Computed values

With r²SCAN+D3(BJ), we obtain for a (110)-oriented surface of Zr4CN3 [P4/mmm, tetragonal] (film thickness 6.9 Å) a work function of 2.3 eV.

With DFT-HSE06, we obtain for the (11-20) surface of Au5In2Sb2 [P-3m1] (6.1 Å film) (remark: doubtful: the cell's symmetry or starting geometry may have kept it from a lower structure) a work function of 4.7 eV.

Calculations on a (110)-oriented surface of CsCl-type DyAl (film thickness 10.1 Å) with DFT-PBEsol yield a work function of 3.2 eV.

With optB88-vdW, we obtain for a (010)-oriented surface of Ge6SiC [Cm, monoclinic] (film thickness 5.6 Å) a work function of 4.6 eV.

With DFT-PBEsol, we obtain for a (001)-oriented surface of Au4Al [P213, cubic] (film thickness 13.8 Å) a work function of 4.9 eV.

With DFT-PBEsol, we obtain for a (10-10)-oriented surface of GdCuCd [P-62m, hexagonal] (film thickness 6.4 Å) a work function of 3.1 eV.

Calculations on a (100)-oriented surface of LaCu2GaSn [P4/nmm, tetragonal] (film thickness 6.6 Å) with DFT-PBEsol (remark: doubtful: the cells may differ in a second way, such as a distortion that only some of them made, so their differences needn't come from the stated change) yield a work function of 3.9 eV.

Calculations on a (110)-oriented surface of LaRhGe [C2/m, monoclinic] (film thickness 8.2 Å) with DFT-r2SCAN yield a work function of 4.0 eV.

Calculations on a (110)-oriented surface of Sr2PdAg [Fm-3m, cubic] (film thickness 10.6 Å) with DFT-PBEsol yield a work function of 2.5 eV.

With DFT-PBEsol, we obtain for the (11-20) surface of PdNiIn2Bi [P3m1] (8.9 Å film) a work function of 4.3 eV.

With optB86b-vdW, we obtain for a (10-10)-oriented surface of ScHf2N3 [P-3m1, trigonal] (film thickness 13.7 Å) a work function of 4.3 eV.

With BLYP, we obtain for a (110)-oriented surface of Heusler ScPt2In (film thickness 4.6 Å) (remark: doubtful) a work function of 3.4 eV.